DFT results

crystal, case, functional, remark, a_iso(⁶⁷Zn) [MHz], b(⁶⁷Zn) (hyperfine convention A∥ = a + 2b) [MHz]
zinc blende GaAs, "substitutional silicon impurity at the arsenic site adjacent to a substitutional zinc impurity at the gallium site (Si_As–Zn_Ga), charge -1, spin 1/2, about C3v symmetry, nucleus: Zn with 3 As at 2.43 Å and 1 Si at 2.55 Å, part of the defect, 2.55 Å from the atom with the most spin", DD-PBE0 on HSE06 geometries, the isotropic part lacks core polarization, 1.65, 9.47